DFT results

Compound & Symmetry & Theory & net magnetization [μB/atom] \\
\hline
cubic Nb$_{6}$PdGa & Pm$\bar{3}$ & r2SCAN & 0.2 \\
monoclinic MnIn$_{2}$AlS$_{6}$ & C2/c & r2SCAN & 0.0 \\
tetragonal FePt$_{2}$Cd & P4/mmm & r2SCAN & 0.0 \\
La10Sn3Te3 & P-62m & r2SCAN & 0.2 \\
monoclinic Sr$_{2}$AgWO$_{6}$ & C2/m & r2SCAN & 0.0 \\
rhombohedral KIn$_{2}$PuBr$_{6}$ & R3 & r2SCAN+U & 0.5 \\
trigonal K$_{3}$CdNp$_{2}$O$_{9}$ & P$\bar{3}$m1 & r2SCAN & 0.0 \\
orthorhombic chromium monophosphide (CrP) & Pnma & r2SCAN & 0.0 \\